Calculated properties

beta-SiC, (110) facet, 7.7-Å-thick slab passivated with hydrogen | SCAN (remark: doubtful: it includes the strain energy of another functional's geometry) | surface formation energy with respect to the bulk and H2 molecules: -0.077 J/m2
SiGe (C2/m), (001) surface, 20.1 Å film, hydrogen-capped | SevenNet-l3i5 (machine-learned potential) | surface formation energy with respect to the bulk and H2 molecules: 0.482 J/m2
SnGe (Pmma, orthorhombic), (100) facet, 4.3-Å-thick slab passivated with hydrogen | LDA (remark: doubtful: it includes the strain energy of another functional's geometry) | surface formation energy with respect to the bulk and H2 molecules: 0.327 J/m2
2H-Ge, (0001) facet, 13.2-Å-thick slab passivated with hydrogen | PBEsol | surface formation energy with respect to the bulk and H2 molecules: 0.311 J/m2
Si-III, (110) facet, 14.1-Å-thick slab passivated with hydrogen | PET-OMat-S (machine-learned potential) | surface formation energy with respect to the bulk and H2 molecules: 0.038 J/m2
diamond (C), (110) facet, 5.1-Å-thick slab passivated with hydrogen | PET-OMAD-S (machine-learned potential) | surface formation energy with respect to the bulk and H2 molecules: -0.847 J/m2
SnSiGe2 (P3m1, trigonal), (11-20) facet, 4.1-Å-thick slab passivated with hydrogen | LDA (remark: doubtful: it includes the strain energy of another functional's geometry) | surface formation energy with respect to the bulk and H2 molecules: 0.097 J/m2
SnGe2 (P-3m1, trigonal), (11-20) facet, 6.4-Å-thick slab passivated with hydrogen | PET-OMat-S (machine-learned potential) | surface formation energy with respect to the bulk and H2 molecules: 0.275 J/m2
SnSi2 (I-4m2, tetragonal), (100) facet, 4.1-Å-thick slab passivated with hydrogen | SCAN (remark: doubtful: it includes the strain energy of another functional's geometry) | surface formation energy with respect to the bulk and H2 molecules: 0.205 J/m2
SnSi5 (Imm2), (010) surface, 17.8 Å film, hydrogen-capped | PW91 (remark: doubtful: it includes the strain energy of another functional's geometry) | surface formation energy with respect to the bulk and H2 molecules: 0.125 J/m2
SnGe3 (R3m, rhombohedral), (11-20) facet, 6.3-Å-thick slab passivated with hydrogen | PBEsol | surface formation energy with respect to the bulk and H2 molecules: 0.357 J/m2
alpha-Sn (Fd-3m), (311) surface, 10.0 Å film, hydrogen-capped | PBE | surface formation energy with respect to the bulk and H2 molecules: 0.574 J/m2